Calculated properties

formula & symmetry & theory & result & observed \\
\hline
Mn2FeOF5 & P-421m & DFT-r2SCAN & magnetic moment 0.00 μB per atom & - \\
Cs2HgGeTe4 & I-42m & DFT-HSE06 & calculated minimum vertical gap between the valence and conduction bands 1.61 eV & - \\
LaMgAg & P-62m & DFT-r2SCAN & incompressibility 50 GPa & - \\
BaSO4 & I4_1/a & DFT-PBE & formation energy -2.19 eV atom⁻¹ & BaSO4 (barite, Pnma): formation enthalpy -1465 kJ/mol, or -2.531 eV/atom (298 K) \\